Computed values

DFT-PBEsol predicts that hexagonal RhRu9 (P-6m2, hexagonal) has a density of states within about 0.2 eV of the Fermi level of 0.829 states/eV per atom.